Calculated properties

Calculations on LuRhAu2 (space group P4/mmm) (on the lattice of ScRhAu2) with PBEsol+SOC yield a calculated bandgap of 0.00 eV. With MACE-MPA-0 (machine-learned potential), we obtain for trigonal Ti6Sn2O (space group No. 164) a bulk modulus of 137 GPa. With DFT-LDA, we obtain for cubic LiMoOsAl (space group No. 216) a calculated bandgap of 0.00 eV. Calculations on monoclinic Mg2ZnHg3Se3Te3 (space group No. 8) with HSE06 hybrid DFT yield a calculated lowest direct band-gap energy E_dir of 0.842 eV. With DFT (PBEsol), we obtain for Mg4ZnSe5 (space group R3m) a volume per atom of 25.4 Å³/atom. Calculations on triclinic CaGe2O5 (-1% biaxial strain in the (100) plane) with HISS yield a calculated bandgap of 6.13 eV. With r2SCAN meta-GGA, we obtain for tetragonal ordered K0.5Na0.5MgP (space group No. 99) an ε∞ (isotropic average) of 5.702, a n_avg (long-wavelength limit, mean over directions) of 2.388 and a signed birefringence (nε − nω) of -0.200. With r2SCAN meta-GGA, we obtain for cubic MgTiPtCu (space group No. 216) (on the lattice of MgTiPtPd) a nearest-neighbor distance averaged over all atoms of 2.725 Å and an average nearest-neighbor distance at the 8-coordinate Cu site of 2.725 Å.